formula	symmetry	theory	remark	maximum zone-center phonon frequency (no LO-TO splitting) [cm^-1]
thortveitite-type O7V2Zn2	-	r²SCAN	has imaginary modes; without LO-TO splitting	923
trirutile CuO6Ta2	-	r²SCAN	has imaginary modes; without LO-TO splitting	911
Ba3N4U	Fmm2	r²SCAN	without LO-TO splitting	648
Cu3O5Sr2	Cmmm	r²SCAN	without LO-TO splitting	584
HoNaS2	R-3m	r²SCAN	without LO-TO splitting	283
FeV3	Pm-3n	r²SCAN	without LO-TO splitting	348
Ag5AsO4Se	P4/nmm	r²SCAN	without LO-TO splitting	801
I4NpO12	P4_2/n	r2SCAN+rVV10	without LO-TO splitting	829
MgO9V3	C2/c	r²SCAN	has imaginary modes; without LO-TO splitting	992
Cs2Ba2(CO3)3	I213	r²SCAN	without LO-TO splitting	1472
AlCuGeS4	I-4	r²SCAN	without LO-TO splitting	444
FePSe	P2_1/c	r²SCAN	without LO-TO splitting	374
jokokuite (MnSO4·5H2O)	-	r2SCAN+U+rVV10	without LO-TO splitting	3709
CoF6K3	C2/m	r2SCAN+U	without LO-TO splitting	522
Na4MgGe2Se6	C2	r²SCAN	without LO-TO splitting	321
C10H16O4S2	P-1	r2SCAN+rVV10	without LO-TO splitting	3132